First-principles data

Crystal; Space group; Case; Functional; Work function [eV]; lab value
TbTa2Os2; I4/mmm; (001) surface; DFT-r2SCAN; 3.4; -
Ti3MoC3; Cmcm; (001) surface; DFT-r2SCAN; 4.2; -
Co3 Si1 Y2; R-3m, No. 166; (01-15) surface plane; DFT-r2SCAN; 3.1; -
Nb2 O7 Sr3; I4/mmm, No. 139; (101) surface plane; DFT-r2SCAN; 2.1; -
dhcp La; -; (20-21) surface plane; DFT-r2SCAN; 3.0; La (P63/mmc): work function = 3.3 eV (thermal work function)
C2 Ti1 V2; Immm, No. 71; (001) surface plane; DFT-PBEsol; 2.6; -
C1 Ta2 Zr1; Cmmm, No. 65; (100) surface plane; r²SCAN+rVV10; 4.5; -
O7 Sc5; C2/m, No. 12; (10-1) surface plane; DFT-r2SCAN; 2.2; -
Ge2 Sc3; P4/mbm, No. 127; (110) surface plane; DFT-r2SCAN; 3.9; -
Si4 V5; P41212, No. 92; (110) surface plane; DFT-PBEsol; 4.8; -
Pt1 Te1; R-3m, No. 166; (0001) surface plane; r²SCAN+D4; 4.7; -
Pd3 Zr1; Pm-3m, No. 221; (111) surface plane; DFT-r2SCAN; 4.7; -
Ba1 Cu3 Si2; Cmcm, No. 63; (001) surface plane; DFT-r2SCAN; 3.0; -
Pb2 Se3 Tl1; Immm, No. 71; (103) surface plane; r²SCAN+rVV10; 4.4; -
C1 Hf1 Ti2; Cmmm, No. 65; (100) surface plane; DFT-r2SCAN; 4.1; -
Ge1 Te1; Cmcm, No. 63; (130) surface plane; r²SCAN+D4; 4.2; Ge1 Te1 (R3m): work function = 4.8 eV (2e+20 carriers per cm³, p-type, from Al-Al2O3-Ge1 Te1 junction, tunnelling)
Ba1 In1 Zn1; Pnma, No. 62; (101) surface plane; DFT-r2SCAN; 2.2; -
C3 Ta2 Ti2; C2/m, No. 12; (101) surface plane; DFT-r2SCAN; 3.6; -
Zr6FeTe2; P-62m; (10-10) surface; DFT-r2SCAN; 3.5; -
C1 Cr2 Si2 Th1; P4/mmm, No. 123; (113) surface plane, no spin; DFT (LDA); 4.3; -
Ca1 Cd1 Pt1; Pnma, No. 62; (100) surface plane; DFT-r2SCAN; 2.8; -
Al1 Fe1 Pa1; C2/m, No. 12; (010) surface plane, no spin; DFT-r2SCAN; 4.0; -
Cu1 Pt3 Y2; R-3m, No. 166; (10-14) surface plane; DFT-r2SCAN; 3.3; -
C2 Ti1 V1; R-3m, No. 166; (10-14) surface plane; DFT-r2SCAN; 4.1; -